[RPBE] HfN in P63mc: longitudinal speed of sound in a polycrystal = 4.772 km/s, transverse speed of sound in a polycrystal = 2.069 km/s, elastic Debye temperature = 281.3 K [measured: HfN (NaCl type, Fm-3m): Debye temperature = 291 K (298 K, diffraction, X-ray Debye-Waller factors)]
[PBEsol] Zn4TeO7 in F-43m: longitudinal speed of sound in a polycrystal = 5.835 km/s, transverse speed of sound in a polycrystal = 2.445 km/s, elastic Debye temperature = 346.4 K
[GFN1-xTB (tight binding)] B₃NP₂ in #44: longitudinal speed of sound in a polycrystal = 11.87 km/s, transverse speed of sound in a polycrystal = 7.413 km/s, elastic Debye temperature = 1139 K
[r2SCAN] Au3Pd in Pm-3m, on the lattice of Au3Cu: longitudinal speed of sound in a polycrystal = 3.768 km/s, transverse speed of sound in a polycrystal = 1.397 km/s, elastic Debye temperature = 185.9 K
[MACE-MPA-0 (machine-learned potential)] WRu3 in Pm-3m, on the lattice of NbRu3: longitudinal speed of sound in a polycrystal = 6.109 km/s, transverse speed of sound in a polycrystal = 3.557 km/s, elastic Debye temperature = 475.6 K
[PBEsol] rock-salt SeSn in #225: longitudinal speed of sound in a polycrystal = 4.050 km/s, transverse speed of sound in a polycrystal = 2.315 km/s, elastic Debye temperature = 255.1 K [measured: SeSn (Pnma): longitudinal speed of sound = 2730 m/s (ultrasonic pulse echo), transverse speed of sound = 1250 m/s (ultrasonic pulse echo), Debye temperature = 142 K (300 K, from elastic constants, from measured mean sound velocity, ultrasonic pulse-echo)]
[CHGNet 0.3.0 (machine-learned potential)] cubic perovskite Br₃CsSn: longitudinal speed of sound in a polycrystal = 2.266 km/s, transverse speed of sound in a polycrystal = 0.607 km/s, elastic Debye temperature = 59.55 K
[SevenNet-0 (machine-learned potential)] NaCl-type PZr: longitudinal speed of sound in a polycrystal = 6.387 km/s, transverse speed of sound in a polycrystal = 3.279 km/s, elastic Debye temperature = 412.4 K
[PBE] monteponite (CdO): longitudinal speed of sound in a polycrystal = 4.846 km/s, transverse speed of sound in a polycrystal = 2.353 km/s, elastic Debye temperature = 330.7 K [measured: Debye temperature = 415 K (cubic)]
[PET-MAD-S 1.6 (machine-learned potential)] NY in #225, at the lattice parameters of ScN: longitudinal speed of sound in a polycrystal = 9.564 km/s, transverse speed of sound in a polycrystal = 5.328 km/s, elastic Debye temperature = 788.8 K
[CHGNet 0.3.0 (machine-learned potential)] HfRu in #221, at the lattice parameters of HfCo: longitudinal speed of sound in a polycrystal = 4.892 km/s, transverse speed of sound in a polycrystal = 1.684 km/s, elastic Debye temperature = 227.2 K
[MEAM (force field)] Co in Fm-3m: longitudinal speed of sound in a polycrystal = 5.946 km/s, transverse speed of sound in a polycrystal = 3.162 km/s, elastic Debye temperature = 472.2 K [measured: Debye temperature = 410 K (cubic); Co (P63/mmc): transverse speed of sound = 3000 m/s; Co (hcp, P63/mmc): longitudinal speed of sound = 5730 m/s, or 5.73 km/s (293 K)]
[PET-MAD-S 1.6 (machine-learned potential)] NbRu2Al in Fm-3m: longitudinal speed of sound in a polycrystal = 6.290 km/s, transverse speed of sound in a polycrystal = 3.520 km/s, elastic Debye temperature = 477.4 K
[MACE-MPA-0 (machine-learned potential)] BaO₃Ta in #221, at the lattice parameters of BaPaO₃: longitudinal speed of sound in a polycrystal = 3.554 km/s, transverse speed of sound in a polycrystal = 2.225 km/s, elastic Debye temperature = 278.4 K
[PET-OMat-S (machine-learned potential)] BrH₄N phase IV: longitudinal speed of sound in a polycrystal = 3.913 km/s, transverse speed of sound in a polycrystal = 1.974 km/s, elastic Debye temperature = 295.8 K [measured: BrH4N (solid, Pm-3m): Debye temperature = 223 K]
[PET-OMat-S (machine-learned potential)] InLi₂Pb in #225: longitudinal speed of sound in a polycrystal = 2.708 km/s, transverse speed of sound in a polycrystal = 1.491 km/s, elastic Debye temperature = 179.3 K